Computed values

## WPd2 [I4/mmm]
LDA results
μ_s (repulsion due to spin fluctuations): 0.30